First-principles data

According to DD-PBE0 on HSE06 geometries, a nearest-neighbor As_Ga–B_Ga pair in ZB AsGa (charge +1, spin 1/2, about Cs symmetry, nucleus: As with 1 B at 2.13 Å, 2 Ga at 2.51 Å and 1 As at 2.65 Å, with the most spin) (remark: the isotropic part lacks core polarization) has a Fermi contact hyperfine constant of ⁷⁵As of 257 MHz and a ⁷⁵As anisotropic hyperfine constant b (A∥ = a + 2b) of 85.1 MHz.

According to r2SCAN on HSE06 geometries, a nearest-neighbor As_Ge–Vac_Ge pair in Ge-I (at the measured lattice, charge -2, spin 1/2, about Cs symmetry, nucleus: As with 3 Ge at 2.47 to 2.48 Å, part of the defect, 3.52 Å from the atom with the most spin) (remark: probably depends on the cell's size; sensitive to the k-mesh; the isotropic part lacks core polarization; in a test radical the isotropic part was over 25% off the all-electron value) has a Fermi contact hyperfine constant of ⁷⁵As of 3.09 MHz and a ⁷⁵As anisotropic hyperfine constant b (A∥ = a + 2b) of 0.65 MHz.

At the r2SCAN on HSE06 geometries level, As_In in zinc-blende InP (charge +1, spin 1/2, about Td symmetry, nucleus: As with 4 P at 2.45 to 2.47 Å, part of the defect, 2.45 Å from the atom with the most spin) (remark: the isotropic part lacks core polarization; in a test radical the isotropic part was over 25% off the all-electron value) shows a Fermi contact hyperfine constant of ⁷⁵As of 3013 MHz and a ⁷⁵As anisotropic hyperfine constant b (A∥ = a + 2b) of 0.00 MHz.

According to PBEsol on HSE06 geometries, a nearest-neighbor As_N–Ca_Ga pair in wurtzite GaN (P63mc, #186) (charge +2, spin 1/2, about C1 symmetry, nucleus: As with 1 N at 1.88 Å and 2 Ga at 2.36 to 2.38 Å, part of the defect and with the most spin) (remark: the isotropic part lacks core polarization; in a test radical the isotropic part was over 25% off the all-electron value) has a Fermi contact hyperfine constant of ⁷⁵As of 66.4 MHz and a ⁷⁵As anisotropic hyperfine constant b (A∥ = a + 2b) of 144 MHz.

At the DD-PBE0 on HSE06 geometries level, a nearest-neighbor As_Ge–Vac_O pair in rutile GeO2 (charge 0, spin 1/2, about Cs symmetry, nucleus: As with 5 O at 1.90 to 2.00 Å, part of the defect, 2.79 Å from the atom with the most spin) (remark: this charge is never the stable one; the isotropic part lacks core polarization) shows a Fermi contact hyperfine constant of ⁷⁵As of 2268 MHz and a ⁷⁵As anisotropic hyperfine constant b (A∥ = a + 2b) of -9.27 MHz.

At the PBEsol on HSE06 geometries level, As on C's site next to Be on C's site in C (Fd-3m) (charge 0, spin 1/2, about C3v symmetry, nucleus: As with 3 C at 1.80 Å and 1 Be at 1.89 Å, part of the defect and with the most spin) (remark: the isotropic part lacks core polarization; in a test radical the isotropic part was over 25% off the all-electron value) shows a Fermi contact hyperfine constant of ⁷⁵As of 1376 MHz and a ⁷⁵As anisotropic hyperfine constant b (A∥ = a + 2b) of 106 MHz.

According to HSE06, As on Si's site next to Be on Si's site in 4H-SiC (P63mc) (4H polytype, charge 0, spin 1/2, on the hexagonal site of Si and the quasi-cubic site of Si, about C1 symmetry, nucleus: As with 4 C at 1.89 to 1.94 Å, part of the defect, 4.51 Å from the atom with the most spin) (remark: the isotropic part lacks core polarization; in a test radical the isotropic part was over 25% off the all-electron value) has a Fermi contact hyperfine constant of ⁷⁵As of 0.42 MHz and a ⁷⁵As anisotropic hyperfine constant b (A∥ = a + 2b) of 1.31 MHz.